First-principles data

Task: estimate the r2SCAN result for DyPd2Si (space group Pnma).
Answer: Fermi-level DOS projected onto Dy 5d orbitals (per eV per Dy atom) 0.46, Fermi-level DOS projected onto Pd 4d orbitals (per eV per Pd atom) 0.15 and Fermi-level DOS projected onto Si 3p orbitals (per eV per Si atom) 0.34